Simulation summary

Crystal	System	Method	Remark	Result
TaCl5/monoclinic HfO2(001) adsorption system, bare surface	intact molecule, surface coverage 0.95 nm^-2	rev-vdW-DF2//r2SCAN+rVV10	not checked against measurements; the surface is metastable, as it has a lower form; at best metastable, as a reacted form is lower in r2SCAN+rVV10	adsorption energy (negative if bound) -2.86 eV
Ti(NMe2)4 adsorbed on bare Cu2O(111)	intact molecule, surface coverage 0.81 nm^-2	HSE06-D3//r2SCAN+rVV10	not checked against measurements; partly dissociated, with a bond stretched by over 18%	adsorption energy (negative if bound) -3.61 eV
AlH3(N(CH3)3) adsorbed on Al-terminated Al3Ti(110) precovered with 15.0 F per nm²	A = 1.4 nm²	RPBE//rev-vdW-DF2	the same calculation in rev-vdW-DF2 missed its lab check on clean surfaces; the surface itself rearranges; the layer rearranges into a lower form than its reference; an adsorbed state may be short-lived; it may split as it lands; may include a further rebuilding of the surface	adsorption energy (negative if bound) -0.21 eV
CO adsorbed on Si(111) with monolayer OH termination of the top Si atoms	intact molecule, surface coverage 0.87 nm^-2	RPBE-D3//r2SCAN+rVV10	not checked against measurements; an idealized termination	adsorption energy (negative if bound) -0.21 eV
atomic N adsorbed on InP(100)-(2×2), ending in P dimers with one H each	0.72 adsorbates per nm²	RPBE-D3//r2SCAN+rVV10	not checked against measurements; at best metastable, as a reacted form is lower in r2SCAN+rVV10	adsorption energy (negative if bound) -3.97 eV; adsorption energy (against half a free N2 molecule) 1.09 eV
AlH(CH3)2 adsorbed on Al/Rh-terminated RhAl(110) precovered with 3.0 PF3 per nm²	1.01 nm² cell	r2SCAN+rVV10//rev-vdW-DF2	the same calculation in rev-vdW-DF2 missed its lab check on clean surfaces	adsorption energy (negative if bound) -2.52 eV
Co(CO)3(NO) adsorbed on (110)-oriented, Al/Co-terminated CoAl after prior adsorption of 4.4 CO per nm²	A = 0.91 nm²	rev-vdW-DF2	this method missed its lab check on clean surfaces	adsorption energy (negative if bound) -2.62 eV
Hf(NEtMe)4 adsorbed on bare Ta(110)	intact molecule, surface coverage 0.81 nm^-2	r2SCAN+rVV10 in VASP	this method missed its lab check	adsorption energy (negative if bound) -3.49 eV
MoCl5 adsorbed on fluorinated rutile SnO2(110), with 4.7 terminal F and 4.7 bridging F per nm²	coverage 0.78 per nm², intact	rev-vdW-DF2//r2SCAN+rVV10	not checked against measurements; the gap nearly closes, so it's sensitive to the cell and method; depends on the slab's thickness	adsorption energy (negative if bound) -1.11 eV
RuCl2(CO)3 adsorbed on Si-precovered Ru(0001) with 11.8 Si atoms per nm²	A = 1.02 nm²	rev-vdW-DF2	this method missed its lab check on clean surfaces; the surface itself rearranges; an adsorbed state may be short-lived; it may split as it lands; the layer has a lower arrangement that the search missed	adsorption energy (negative if bound) -3.50 eV; change in adsorption energy from the clean surface (positive if weaker) 1.33 eV
AlEt3 adsorbed on fluorinated rutile TiO2(110), with 5.2 terminal F and 5.2 bridging F per nm²	coverage 0.87 per nm², intact	RPBE-D3//r2SCAN+rVV10	not checked against measurements; the gap nearly closes, so it's sensitive to the cell and method; depends on the slab's thickness; counts from the monomer, though the vapour can be largely dimers; the surface is metastable, as it has a lower form; at best metastable, as a reacted form is lower in r2SCAN+rVV10	adsorption energy (negative if bound) -0.78 eV
WOF4 adsorbate on tetragonal WSi2(112) (Si termination) precovered with CH3 at 4.8 nm⁻²	A = 1.24 nm²	r2SCAN+rVV10//rev-vdW-DF2	the same calculation in rev-vdW-DF2 missed its lab check on clean surfaces	adsorption energy (negative if bound) -0.40 eV
EtSH adsorbed on β-Si3N4(10-10) with 4.5 NH2 and 4.5 NH per nm²	intact molecule, surface coverage 0.76 nm^-2	r2SCAN+rVV10	not checked against measurements	adsorption energy (negative if bound) -0.59 eV
MoCp2Cl2 adsorbed on Mo(110) precovered with 1.7 (Cp) per nm²	A = 1.75 nm²	optB88-vdW//rev-vdW-DF2	the same calculation in rev-vdW-DF2 missed its lab check on clean surfaces; an adsorbed state may be short-lived	adsorption energy (negative if bound) -2.51 eV
NO adsorbed on the hydroxylated (010) surface of β-Ga2O3 bearing 5.8 terminal OH/nm² and 5.8 bridging OH/nm²	intact molecule, surface coverage 0.73 nm^-2	ωB97M-V//r2SCAN+rVV10	not checked against measurements	adsorption energy (negative if bound) -0.26 eV
SiMe3(NMe2) adsorbed on GaN(0001), with H on three in four of the top Ga atoms	intact molecule, surface coverage 0.95 nm^-2	HSE06-D3//r2SCAN+rVV10	not checked against measurements; the slab has an unscreened polarization field	adsorption energy (negative if bound) -1.20 eV
BH2OC(CF3)(CHC(CF3)(O))* on Ir(111)	-	rev-vdW-DF2	this method missed its lab check; a bond is so stretched that an adsorbate may be little more than its pieces; a lower, chelated state may have been missed; some starts fell apart, so it may be short-lived	adsorption energy (negative if bound) -2.24 eV
SiH3Cl adsorbed on Si-terminated C54-TiSi2(111) precovered with 3.9 (Cp) per nm²	A = 1.82 nm²	optB88-vdW//rev-vdW-DF2	the same calculation in rev-vdW-DF2 missed its lab check on clean surfaces; the layer has a lower arrangement that the search missed	adsorption energy (negative if bound) -0.51 eV
AlMe2(OiPr) adsorbed on bare hexagonal La2O3(0001)	intact molecule, surface coverage 0.83 nm^-2	RPBE-D3//r2SCAN+rVV10	not checked against measurements; counts from the monomer, though the vapour can be largely dimers	adsorption energy (negative if bound) -2.53 eV
Si2Cl6 on Ni/Si-terminated NiSi(111) + 1.9 dmap/nm² precoverage	1.54 nm² cell, dmap: 1-dimethylamino-2-propoxide	RPBE//rev-vdW-DF2	the same calculation in rev-vdW-DF2 missed its lab check on clean surfaces; the layer has a lower arrangement that the search missed	adsorption energy (negative if bound) 0.42 eV
AlH(CH3)2 adsorbed on Al-terminated θ-CuAl2(001) precovered with 2.2 dmap per nm²	1.83 nm² cell, dmap: 1-dimethylamino-2-propoxide	RPBE//rev-vdW-DF2	the same calculation in rev-vdW-DF2 missed its lab check on clean surfaces; the layer rearranges into a higher form than its reference, and a lower one may exist	adsorption energy (negative if bound) -0.49 eV
Al(CH3)2Cl/RuAl(100) (Al-terminated) with 3.1 Cp/nm² preadsorbed	A = 1.61 nm²	rev-vdW-DF2	this method missed its lab check on clean surfaces	adsorption energy (negative if bound) -0.87 eV
MgCp2 adsorbed on fluorinated bixbyite Y2O3(111), with 3.1 bridging F per nm²	intact molecule, surface coverage 0.52 nm^-2	ωB97M-V//r2SCAN+rVV10	not checked against measurements; partly dissociated, with a bond stretched by over 18%	adsorption energy (negative if bound) -2.14 eV
adsorbed SiCl4 on the silicon-terminated (10-12) surface of NbSi2 already bearing 3.9 CH3O per square nanometer	A = 1.53 nm²	rev-vdW-DF2	this method missed its lab check on clean surfaces	adsorption energy (negative if bound) -0.40 eV; change in adsorption energy from the clean surface (positive if weaker) 0.01 eV